We ran rVV10 on ZnSn₂MgO₄ in P4mm, No. 99 and found that its volume is 15.5 Å^3/atom.

When Al5PAs4 in Cm is calculated with DFT-r2SCAN, the theoretical minimum direct band gap is 2.294 eV.